Computed values

| Crystal | Space group | Method | Cell volume per atom [A^3/atom] |
|---|---|---|---|
| Sc6SbS5 | C2/m | r²SCAN | 19.0 |